RPBE ΔSCF on r2SCAN+rVV10 geometries predicts that a surface Mo atom (bonded to O, H and 10 Mo; 1.2 Å below the adsorbate-free surface's top heavy atom) beside the adsorbed product of the step SiH3(NiPr2) → SiH3* + NiPr2* on (110) surface of molybdenum with a 2×1 superstructure of oxygen in threefold hollows at half-monolayer coverage (adsorbate coverage of 0.89 per nm²) (remark: its lab check passed, but had no case like this; the product may have lower forms) has a core-level Mo 3d5/2 binding energy (from the Fermi level, calibrated to one measured line) of 227.94 eV and a core-level Mo 3d5/2 binding-energy shift (relative to the substrate's own line) of 0.04 eV.